Q: What does DFT-PBEsol give for ordered CsBeBr1.5Cl1.5 [P1]?
A: The enthalpy of formation is -1.66 eV per atom.

Q: What does rev-vdW-DF2 give for MgHfCuZn [Imm2] (remark: doubtful: the cell isn't fully relaxed)?
A: The calculated band-gap energy is 0.00 eV.

Q: What does DFT (LDA) give for VS2 [R3m]?
A: The net magnetic moment μ is 0.08 μB per atom.

Task: estimate the DFT-HSE06 result for LaNi3Cu2 [Cmmm].
Answer: calculated band-gap energy 0.00 eV
Experimentally, LaNi3Cu2 (Haucke compound, P6/mmm) has a band gap of 0 eV (a metal, no gap).

Task: estimate the PET-OMat-S (machine-learned potential) result for Ti2InC [P63/mmc] (-1.5% uniaxial strain along [0001]) (remark: without LO-TO splitting).
Answer: top zone-centre optical mode 634 cm⁻¹

Q: What does rVV10 give for Bi2Te2Se [Cm]?
A: The maximum zone-centre vibrational frequency of the computational cell is 144.3 cm⁻¹ and the enthalpy of mixing ΔH_mix from the R-3m end members Bi2Te3 and Bi2Se3 is 10.85 meV/atom.

Q: What does DFT-HSE06 give for Ag3CuCl4 [I-42m] ((100) biaxial strain, ε = +3.6%)?
A: The volume is 25.7 Å3/atom.

Task: estimate the rev-vdW-DF2 result for Cr3Fe3Ir2N2 [Fmmm] (remark: doubtful).
Answer: density of states N(E) averaged over approximately E_F ± 0.4 eV 1.085 states/eV per atom, spin polarisation in the vicinity of the Fermi level -29.49 % and largest on-site spin moment 2.216 Bohr magnetons

Q: What does rev-vdW-DF2 give for HfTi2S3 [P-62c] (remark: doubtful: it includes the strain energy of another functional's geometry)?
A: The enthalpy of formation is -1.73 eV per atom.

Q: What does DFT-PBEsol give for A15 Cr3Pt [Pm-3n] (remark: without LO-TO splitting)?
A: The top zone-centre optical mode is 258 cm⁻¹.

Q: What does DFT-r2SCAN give for LaMnRuP2 [I-4m2]?
A: The volume is 16.9 Å3/atom.

Task: estimate the DFT-HSE06 result for BaSrFeTaO6 [F-43m] (remark: not the ground state).
Answer: volume 12.9 Å3/atom

Q: What does LAK give for epsilon-Hf3N2?
A: The density of states N(E) averaged over approximately E_F ± 0.2 eV is 0.227 states/eV per atom.

Q: What does DFT-r2SCAN give for HfPtGa2 [Cmcm]?
A: The density of states N(E) averaged over approximately E_F ± 0.4 eV is 0.338 states/eV per atom and the maximum zone-centre vibrational frequency of the computational cell is 249.3 cm⁻¹.

Q: What does optB88-vdW give for BaZrAs2 [P63/mmc] (remark: without LO-TO splitting)?
A: The top zone-centre optical mode is 215 cm⁻¹.

Q: What does WC give for Cu5AuIn2 [I4/mmm]?
A: The density of states N(E) averaged over approximately E_F ± 0.2 eV is 0.275 states/eV per atom.

Q: What does DFT-r2SCAN give for CaB2HfO6 [R-3c]?
A: The wavenumber of the lowest-lying optical phonon at the Brillouin zone centre (negative if imaginary) is 48.84 cm⁻¹, the orientationally averaged electronic relative permittivity ε_r,∞ is 3.179, the isotropically averaged refractive index n(λ → ∞) is 1.783 and the Δn (n_e − n_o) is -0.120.

Task: estimate the DFT-r2SCAN result for RbMgInCl6 [P312].
Answer: CBM effective mass 0.82 mₑ

Task: estimate the DFT-PBEsol result for Li3AgCl4 [R3m] ((0001) biaxial strain, ε = +1%).
Answer: strain energy per atom 0.453 meV/atom and mean in-plane normal stress in the tension-positive convention 0.338 GPa

Task: estimate the DFT-HSE06 result for RbZnP [P63/mmc].
Answer: wavenumber of the lowest-lying optical phonon at the Brillouin zone centre (negative if imaginary) 54.21 cm⁻¹

Q: What does DFT (LDA) give for KBrCl2 [P63/mmc]?
A: The calculated band-gap energy is 2.07 eV.

Q: What does DFT-r2SCAN give for IrSn2 [Fm-3m]?
A: The density of states N(E) averaged over approximately E_F ± 0.4 eV is 0.431 states/eV per atom.

Task: estimate the DFT-r2SCAN result for SrLaAgSeTe2 [Cmcm].
Answer: wavenumber of the lowest-lying optical phonon at the Brillouin zone centre (negative if imaginary) 42.22 cm⁻¹

Q: What does DFT-PBEsol give for CsBaHgSb [F-43m] (remark: doubtful)?
A: The static dielectric constant ε_0 is 31.7.

Q: What does OFR2 give for FeCoB2 [Imm2] (lattice parameters set to FeRuB2 values)?
A: The density of states N(E) averaged over approximately E_F ± 0.2 eV is 0.692 states/eV per atom, the avg. Fermi velocity v_F is 2.402 10⁵ m/s, the spin polarisation in the vicinity of the Fermi level is -1.53 % and the largest on-site spin moment is 0.859 Bohr magnetons.

Task: estimate the PBE0 result for RuBr3 [C2/m].
Answer: net magnetic moment μ 0.25 μB per atom

Task: estimate the AK13 result for ordered In0.2Ga0.2Al0.6N [R3m].
Answer: directionally averaged hole effective mass (harmonic mean) 0.845 mₑ

Task: estimate the SevenNet-l3i5 (machine-learned potential) result for Al3InAsBi3 [Pmm2].
Answer: enthalpy of formation -0.02 eV per atom

Task: estimate the HSE06+D3(BJ) result for Hf2TiSe6 [R-3] (+3% (0001) biaxial strain, out-of-plane dimension fixed).
Answer: calculated band-gap energy 0.62 eV

Task: estimate the DFT-PBEsol result for Sr2GeO4 [Ama2] (remark: without LO-TO splitting).
Answer: top zone-centre optical mode 723 cm⁻¹

Q: What does HISS give for Heusler MgPd2In?
A: The wavenumber of the lowest-lying optical phonon at the Brillouin zone centre (negative if imaginary) is 106.6 cm⁻¹.

Task: estimate the DFT-HSE06 result for CaZrHf2O7 [C2] ((001) biaxial strain, ε = -1%).
Answer: largest O–ligand distance in the first coordination shell 2.344 Å and (001) out-of-plane strain 0.973 %